{"compound": "orthorhombic Cu₂BeGeS₄", "space_group": "Pmn2₁", "system": "no spin", "method": "r2SCANh", "calculated least direct gap [eV]": 1.82, "density [g/cm³]": 4.08}
{"compound": "naldrettite (Pd₂Sb)", "method": "r2SCAN+rVV10", "density [g/cm³]": 10.69, "energy above competing phases [meV/atom]": -3, "cohesive energy [eV/atom]": 4.35, "states at Fermi level [per eV per atom]": 0.23, "experiment": "density 10.694 g/cm³ (naldrettite, calculated from X-ray cell)"}
{"compound": "ReSi23O48", "space_group": "P1", "method": "r²SCAN", "shear modulus [GPa]": 16, "Young's modulus [GPa]": 42}
{"compound": "Ag2HgSnSeS3", "space_group": "Cm", "method": "HSE", "calculated least direct gap [eV]": 0.80}
{"compound": "tetragonal AgCuHgSnSe₄", "space_group": "I-4", "method": "HSE06+D3", "energy of formation [eV/atom]": -0.3}
{"compound": "monoclinic La₄Ti₅Si₄O₂₂", "space_group": "C2/m", "method": "r2SCAN+U", "remark": "the magnetic order is undecided", "largest atomic moment [μB]": 0.70, "magnetisation [T]": 0.05, "lead of parallel spins over the best other order [meV per magnetic atom]": -32}
{"compound": "L10 VPt", "method": "r²SCAN", "shear modulus [GPa]": 137, "Young's modulus [GPa]": 341}
{"compound": "SrAuP", "space_group": "P63/mmc", "system": "(10-12) surface", "method": "r²SCAN", "work function [eV]": 3.1}
{"compound": "monoclinic AgBiO₂ (001)", "space_group": "P2₁/m", "method": "r2SCAN+rVV10", "surface energy [J/m2]": 0.3}
{"compound": "tetragonal ZrMoN", "space_group": "P4/nmm", "method": "RPA on RPBE's orbitals, for r2SCAN+rVV10's lowest face", "surface energy by the RPA [J/m²]": 1.77}
{"compound": "monoclinic W₂N₃", "space_group": "Cm", "system": "anion: N", "method": "r²SCAN", "energy of hydrolysis to NH3 [eV per H₂O]": -0.86}
{"compound": "triclinic Lu₄Hf₃O₁₂", "space_group": "P-1", "system": "neutral vacant O site, O-rich", "method": "r²SCAN", "defect formation energy [eV]": 6.8}